DFT results

Compound; System; Method; Remark; Result
nitrogen incorporated in place of oxygen in an amorphous oxide of In, Ga and Zn in the atomic ratio 1:1:4; O site originally coordinated by two Ga (1.84, 1.88 Å) and two Zn (2.02, 2.25 Å), Fermi level at the CBM, relative to ½N2 and ½O2; HISS; "a learned potential made the glass; not checked against measurements, and a related check on crystals missed; one site in one model; includes a lasting rearrangement of the glass"; formation energy (charge -1) 3.30 eV
chlorine incorporated in place of oxygen in an amorphous oxide of In, Ga and Zn in the atomic ratio 1:4:1; O site, d(Ga–O) = 1.83, 1.92, 2.15 Å in the defect-free cell, E_F = E_CBM, chemical potentials from ½Cl2 and ½O2; DD-PBE0; "a learned potential made the glass; not checked against measurements; one site in one model"; formation energy (charge +1) 2.79 eV
SiFI adspecies on the Si termination of NiSi2(111); -; rev-vdW-DF2; "this method missed its lab check; some starts fell apart, so it may be short-lived"; formation energy (against HF(g), SiH4(g), HI(g) and H2(g)) -2.29 eV
interstitial oxygen in amorphous indium gallium zinc oxide (In:Ga:Zn = 5:1:3); averaged over sites, Fermi level at E_C, chemical potential from ½O2; HISS; "a learned potential made the glass; not checked against measurements, and a related check on crystals missed"; "formation energy (charge 0) 0.78 eV; formation energy (charge -2) -1.45 eV"